DFT results

## the gas-phase dissociation ZrCl3(OPh) → ZrCl2(OPh) + Cl
B2GP-PLYP-D3(BJ)//ωB97X-D3(BJ) results
remark: not checked against measurements
bond cleavage energy at 0 K: 5.03 eV

## amorphous In-Ga-Zn oxide (In:Ga:Zn = 5:1:6), O atom (bonded to 2 In and 2 Zn at 2.00 to 2.21 Å), defect-free, quenched sample 3
HSE06 on r2SCAN geometries results
remark: such values missed their lab check; a learned potential made the glass
nuclear quadrupole coupling constant C_Q of ¹⁷O: 3.49 MHz

## gaseous Si(OH), name: hydroxosilicon
ωB97M-V without VV10//ωB97X-D3(BJ) results
μ_tot: 1.38 D

## N on O's site in amorphous In-Ga-Zn oxide (In:Ga:Zn = 2:1:1), at an O site originally bonded to Zn at 1.97 Å, In at 2.16 Å, In at 2.18 Å, In at 2.26 Å
DD-PBE0 results
remark: a learned potential made the glass; not checked against measurements, and a related check on crystals missed; one site in one model
transition level ε(+/-) measured down from the CBM: 1.31 eV
transition level ε(+/-) measured from the VBM: 1.93 eV

## gaseous HfCl(NMe2)3, name: chlorotris(dimethylamido)hafnium
ωB97M-V without VV10//ωB97X-D3(BJ) results
remark: not checked against measurements
isotropic static electronic polarizability: 23.9 Å3

## amorphous multicomponent oxide with In, Ga and Zn cations in a mole ratio of 3:2:1, Ga atom (bonded to 6 O; 3.62 Å from the defect) at interstitial H (charge -1; as H on metal; nearest metals In at 1.9 Å, In at 2.0 Å, Ga at 2.8 Å, Ga at 3.0 Å and In at 3.5 Å)
HSE06 on r2SCAN geometries results
remark: such values missed their lab check; a learned potential made the glass; the structure isn't a minimum in HSE06; usually not the lowest form at this charge
gallium-71 quadrupolar coupling C_Q: 8.4 MHz

## OOH_ads on tungsten (110)
rev-vdW-DF2 results
remark: some starts fell apart, so it may be short-lived
net charge of the adsorbed species by Bader analysis: -0.59 e
adsorption-induced work function change at a coverage of one adsorbate per 1.14 nm²: 0.36 eV
wavenumber of the stiffest harmonic adsorbate mode: 3300 cm-1

## bare Cu(111) versus amorphous SiO2 with 4.1 OH per nm², initial uptake of HfCl4 after the inhibitor CF3COOH (100 Pa; a layer with a one-molecule gap in each cell wherever it stays), precursor at 10 Pa
transition-state theory on rev-vdW-DF2//r2SCAN+rVV10 (no better than guessing on published processes) results
remark: this method missed its lab check on sticking probabilities; first steps on ideal surfaces, not a film's selectivity; one patch of a glass that a learned potential made; the limits are for a further step that takes 1 s or no time; the slab has a lower form; this approach missed its lab check on selectivity; uptake on Cu(111) is rough
log10 uptake-rate ratio, Cu(111) over SiO₂, at 250 °C (lower bound): -7.1
log10 uptake-rate ratio, Cu(111) over SiO₂, at 350 °C (lower bound): -10.1
upper limit of the common logarithm of the uptake rate on Cu(111) divided by that on SiO₂, 250 °C: -4.0
upper limit of the common logarithm of the uptake rate on Cu(111) divided by that on SiO₂, 350 °C: 0.9